* Zn2Hg2SSeTe2 in Fmm2: r2SCAN highest Γ-point phonon frequency of the simulation cell 256.8 1/cm, enthalpy of mixing ΔH$_{mix}$ from the I$\bar{4}$2m end members Hg$_{4}$SSeTe$_{2}$ and Zn$_{4}$SSeTe$_{2}$ 14.13 meV per atom